{"formula": "Al₈SbAs₇", "sg": "F4̄3m, cubic", "case": "Feᵢ center, ordered alloy", "xc": "r2SCAN meta-GGA", "remark": "a lower state may be missing", "number of unpaired electrons in the +2 charge state": 4, "number of unpaired electrons in the +1 charge state": 3, "number of unpaired electrons in the 0 charge state": 2, "m_loc(Fe), q = +2, PAW-sphere projection [Bohr magnetons]": 3.11, "m_loc(Fe), q = +1, PAW-sphere projection [Bohr magnetons]": 2.77, "m_loc(Fe), q = 0, PAW-sphere projection [Bohr magnetons]": 2.15}
{"formula": "TiB₂", "sg": "P6/mmm, hexagonal", "case": "Cᵢ center, another low-lying configuration, carbon surrounded by 4 boron and 2 titanium atoms, 1.54 Å from the nearest titanium position in the pristine host", "xc": "r2SCAN meta-GGA", "remark": "rough, from a coarse k-mesh", "V_rel [Å3]": 8.7}
{"formula": "monoclinic HfO₂", "sg": "P2₁/c, monoclinic", "case": "Nb_Hf–N_O, charge -1, spin 1/2, on the O site with 4 Hf at a mean 2.20 Å, about C1 symmetry, nucleus: Nb with 6 O at 2.05 to 2.26 Å and 1 N at 2.12 Å, part of the defect and with the most spin", "xc": "DD-PBE0 on HSE06 geometries", "remark": "transition-metal guests' couplings missed their lab check; much of the isotropic part may be the PAW potential's error; the PAW potential put a test molecule's isotropic part far off; the orbital term is left out, and may be large", "isotropic hyperfine parameter a(⁹³Nb) [MHz]": -249}
{"formula": "amorphous SiO2 with 1.4 free OH per nm²", "case": "etch step (*O)3SiF + HF(g) + NH3(g) → (*O)2SiF2 + *OH + NH3(g) (HF breaking the Si-O back bond, with NH3 as the proton's relay), at the Si that starts bonded to F at 1.58, O at 1.62, O at 1.64 and O at 1.66 Å, whose 1.66 Å bond breaks, 1.45 nm² cell", "xc": "r2SCAN+rVV10", "remark": "one patch of a glass that a learned potential made; one site of one small amorphous model; the saddle covers only a later part of the step; the surface is metastable, as it has a lower form; so low a frequency is only rough", "lower bound on the imaginary frequency of the transition state [cm⁻¹]": 70}
{"formula": "hydroxylated (0001) surface of α-Al₂O₃ at a bridging OH coverage of 15.3 nm⁻²", "case": "loss peak (mostly the umbrella of CH3 bonded to Si) in the infrared difference spectrum (after less before, reacting groups only, field normal to the surface, 20 cm-1 line width) of the step O-SiMe3* + AlMe3 → O-AlMe2* + SiMe4 (earlier: SiMe3(NMe2) binds at O-H and loses NMe2 as HNMe2), slab model with a cell area of 1.4 nm²", "xc": "r2SCAN+rVV10", "remark": "such values missed their lab check in r2SCAN+rVV10; the product may have lower forms", "harmonic vibrational frequency [cm⁻¹]": 1249}
{"formula": "bond-breaking step HCHO* → CH₂* + O* on oxygen-precovered molybdenum (110), 10.7 O nm⁻²", "case": "periodic surface cell of 1.12 square nanometres", "xc": "optB88-vdW//rev-vdW-DF2", "remark": "the same calculation in rev-vdW-DF2 missed its lab check on clean surfaces' barriers; the layer has a lower arrangement that the search missed", "activation barrier relative to the adsorbed reactant [eV]": 0.85, "transition-state energy relative to that on the clean surface, both referenced to the gas phase [eV]": 0.86}
{"formula": "zinc-blende InP", "case": "C_In center, -1 charge state, C displaced from the lattice site on relaxation, without phonon–carrier scattering", "xc": "r2SCAN + T-matrix and Boltzmann transport", "remark": "this method missed its lab check on dopants that give free carriers; the defect's scattering is probably a little low; rough, as its electronic state depends on the k-points", "defect concentration for a 10% reduction in lattice thermal conductivity at 300 K [cm⁻³]": 1.8e+18, "defect concentration for a 50% reduction in lattice thermal conductivity at 300 K [cm⁻³]": 2.6e+19}
{"formula": "the aqueous cleavage of the Ge-N bond of GeF3-NHGe(OH)3 (a cluster model of the oxidised surface of a nitride of Ge) by HCl", "case": "3 further explicit waters, etchant at 1 mol/L, its parts already together, associative path", "xc": "r2SCAN-D4/SMD//B3LYP-D4", "remark": "this method missed its lab check", "ΔG(INT4) vs. separated reactants (adduct, 25 °C) [kJ mol⁻¹]": -61.5, "product-complex free energy at 25 °C, referenced to the free reactants [kJ mol⁻¹]": -67.4}